DFT results

## yttrium nitride (P63/mmc)
r2SCAN shifted to the HSE06 gap results
calculated absorption edge offset above Eg: 0.30 eV
energy at which direct absorption first reaches 10 per micrometre: 3.00 eV
absorption coefficient at 589 nm from direct transitions: 3.8 per μm
ideal solar cell efficiency for a 0.5 μm thick absorber with direct absorption only: 18.7 %

## As26Ga27N (P1)
r2SCAN shifted to the HSE06 gap results
calculated absorption edge offset above Eg: 0.07 eV
energy at which direct absorption first reaches 10 per micrometre: 2.55 eV
absorption coefficient at 589 nm from direct transitions: 4.1 per μm
ideal solar cell efficiency for a 0.5 μm thick absorber with direct absorption only: 29.6 %

## PSbSr2Zn (P21/m)
r2SCAN+rVV10 shifted to the HSE06 gap results
calculated absorption edge offset above Eg: 0.77 eV
energy at which direct absorption first reaches 10 per micrometre: 2.09 eV
absorption coefficient at 589 nm from direct transitions: 11 per μm
ideal solar cell efficiency for a 0.5 μm thick absorber with direct absorption only: 14.3 %

## copper gallium zirconium sulfide (CuGaZrS3) (Cmcm)
r2SCAN shifted to the HSE06 gap results
calculated absorption edge offset above Eg: 0.27 eV
energy at which direct absorption first reaches 10 per micrometre: 2.43 eV
absorption coefficient at 589 nm from direct transitions: 6.4 per μm
ideal solar cell efficiency for a 0.5 μm thick absorber with direct absorption only: 26.9 %

## YWN3 (P21/m)
r2SCAN shifted to the HSE06 gap results
calculated absorption edge offset above Eg: 0.23 eV
energy at which direct absorption first reaches 10 per micrometre: 3.33 eV
absorption coefficient at 589 nm from direct transitions: 0.00 per μm
ideal solar cell efficiency for a 0.5 μm thick absorber with direct absorption only: 10.0 %

## Br3ClPbRb2 (Immm)
r2SCAN shifted to the HSE06 gap + SOC results
calculated absorption edge offset above Eg: 0.00 eV
energy at which direct absorption first reaches 10 per micrometre: 3.42 eV
absorption coefficient at 589 nm from direct transitions: 4.4 per μm
ideal solar cell efficiency for a 0.5 μm thick absorber with direct absorption only: 21.7 %

## CuGeNd3Se7 (P63)
r2SCAN+rVV10 shifted to the HSE06 gap results
remark: 4f levels left out
calculated absorption edge offset above Eg: 0.32 eV
energy at which direct absorption first reaches 10 per micrometre: 2.92 eV
absorption coefficient at 589 nm from direct transitions: 0.00 per μm
ideal solar cell efficiency for a 0.5 μm thick absorber with direct absorption only: 12.0 %

## GeRuS (Pmn21)
r2SCAN shifted to the HSE06 gap results
calculated absorption edge offset above Eg: 0.33 eV
energy at which direct absorption first reaches 10 per micrometre: 2.02 eV
absorption coefficient at 589 nm from direct transitions: 15 per μm
ideal solar cell efficiency for a 0.5 μm thick absorber with direct absorption only: 21.9 %

## Cs3Rb2AuBi2 intermetallic (R-3m)
r2SCAN shifted to the HSE06 gap + SOC results
calculated absorption edge offset above Eg: 0.52 eV
energy at which direct absorption first reaches 10 per micrometre: 1.66 eV
absorption coefficient at 589 nm from direct transitions: 24 per μm
ideal solar cell efficiency for a 0.5 μm thick absorber with direct absorption only: 16.1 %

## Br3Cl4Cs3Pb2 (Immm)
r2SCAN shifted to the HSE06 gap + SOC results
calculated absorption edge offset above Eg: 0.00 eV
energy at which direct absorption first reaches 10 per micrometre: 3.11 eV
absorption coefficient at 589 nm from direct transitions: 2.8 per μm
ideal solar cell efficiency for a 0.5 μm thick absorber with direct absorption only: 25.0 %

## rubidium mercury plutonium chloride (Rb2HgPuCl6) (P-1)
r2SCAN+rVV10 shifted to the HSE06 gap results
calculated absorption edge offset above Eg: 0.08 eV
energy at which direct absorption first reaches 10 per micrometre: 1.42 eV
absorption coefficient at 589 nm from direct transitions: 0.32 per μm
ideal solar cell efficiency for a 0.5 μm thick absorber with direct absorption only: 25.2 %

## lithium lanthanum plutonium sulfide (LiLa2PuS5) (Cmc21)
r2SCAN shifted to the HSE06 gap results
calculated absorption edge offset above Eg: 0.38 eV
energy at which direct absorption first reaches 10 per micrometre: 3.50 eV
absorption coefficient at 589 nm from direct transitions: 3.2 per μm
ideal solar cell efficiency for a 0.5 μm thick absorber with direct absorption only: 20.1 %

## neptunium plutonium sulfide (Np4PuS10) (I4/m)
r2SCAN shifted to the HSE06 gap results
calculated absorption edge offset above Eg: 0.34 eV
energy at which direct absorption first reaches 10 per micrometre: 1.92 eV
absorption coefficient at 589 nm from direct transitions: 11 per μm
ideal solar cell efficiency for a 0.5 μm thick absorber with direct absorption only: 23.8 %

## CsPbBrCl2 (P4/mbm)
r2SCAN shifted to the HSE06 gap + SOC results
calculated absorption edge offset above Eg: 0.08 eV
energy at which direct absorption first reaches 10 per micrometre: 2.98 eV
absorption coefficient at 589 nm from direct transitions: 2.8 per μm
ideal solar cell efficiency for a 0.5 μm thick absorber with direct absorption only: 24.6 %

## magnesium cobalt oxide (Mg2Co3O8) (P63mc)
r2SCAN+U shifted to the HSE06 gap results
calculated absorption edge offset above Eg: 0.00 eV
energy at which direct absorption first reaches 10 per micrometre: 2.54 eV
absorption coefficient at 589 nm from direct transitions: 0.00 per μm
ideal solar cell efficiency for a 0.5 μm thick absorber with direct absorption only: 16.3 %

## Na3UGe2Se6 (C2/m)
r2SCAN+rVV10 shifted to the HSE06 gap results
calculated absorption edge offset above Eg: 0.16 eV
energy at which direct absorption first reaches 10 per micrometre: 2.26 eV
absorption coefficient at 589 nm from direct transitions: 8.0 per μm
ideal solar cell efficiency for a 0.5 μm thick absorber with direct absorption only: 26.7 %